| crystal | space group | functional | free-carrier plasma energy without interband screening [eV] | smallest principal Drude plasma energy ħω_p [eV] | first (lowest) plasmon energy [eV] | solar-weighted absorptance of an optically thick sample [%] | visible light transmittance of a 10 nm film [%] | hyperbolic spectral bandwidth Δ(ħω) [eV] |
|---|---|---|---|---|---|---|---|---|
| Ti5Ni3 | I4/mcm | DFT (r2SCAN) | 2.17 | 1.75 | 11.71 | 39 | 20 | 0.00 |